Simulation summary

PET-OMAD-S (machine-learned potential) predicts that CuAu₂Ag₆Sn₃ (#12) (remark: doubtful: the cell and its end members may not have kept one structure) has an E_mix (ref. AuAg₂Sn and CuAg₂Sn, both P4/mmm) of 3.642 meV atom⁻¹.